r2SCAN+rVV10 predicts that Sn5MnO12 (space group Pmmm) has a rigidity modulus of 100 GPa and a Young's modulus of 260 GPa.
DFT (r2SCAN) gives Hf3Sc2N5 (space group I4/mmm) a rigidity modulus of 183 GPa and a Young's modulus of 444 GPa.
r2SCAN+rVV10 predicts that Cs2Sn2O3 (space group I213) has a rigidity modulus of 14 GPa and a Young's modulus of 36 GPa.
DFT (r2SCAN) gives FeSc2Ge2 (space group C2/m) a rigidity modulus of 65 GPa and a Young's modulus of 161 GPa.
DFT (r2SCAN) gives SnPd2Ba (space group Pmmn) a rigidity modulus of 18 GPa and a Young's modulus of 48 GPa.
DFT (r2SCAN) gives ZnAgTh (space group P63/mmc) a rigidity modulus of 36 GPa and a Young's modulus of 95 GPa.
r2SCAN+U predicts that V5CrMg24O30 (space group P1) has a rigidity modulus of 117 GPa and a Young's modulus of 285 GPa.
DFT (r2SCAN) gives CuBaLi (space group P4/nmm) a rigidity modulus of 9 GPa and a Young's modulus of 24 GPa.
DFT (r2SCAN) gives MnMoP (space group P-62m) a rigidity modulus of 107 GPa and a Young's modulus of 272 GPa.
DFT (r2SCAN) predicts that CuVMoO8Te (space group P21/c) has a rigidity modulus of 14 GPa and a Young's modulus of 36 GPa.
DFT (r2SCAN) predicts that CaBaGe (space group Pnma) has a rigidity modulus of 20 GPa and a Young's modulus of 49 GPa.
DFT (r2SCAN) gives gadolinium diboride (space group P6/mmm) a rigidity modulus of 122 GPa and a Young's modulus of 287 GPa.